Computed values

CrMnCo4Si2 (P4/mmm, no. 123)
functional: DFT-PBE
maximum magnetic moment on an individual atom: 2.92 μB
volume magnetization μ_0M: 1.17 T
spin polarization ratio at the Fermi energy (absolute value): 100 %
lowest energy among non-FM spin configurations, referenced to FM: 60 meV per magnetic atom

Ta4Co3 (P6/mmm, no. 191)
functional: DFT-r2SCAN
maximum magnetic moment on an individual atom: 1.20 μB
volume magnetization μ_0M: 0.00 T
spin polarization ratio at the Fermi energy (absolute value): 0.0 %
lowest energy among non-FM spin configurations, referenced to FM: -9 meV per magnetic atom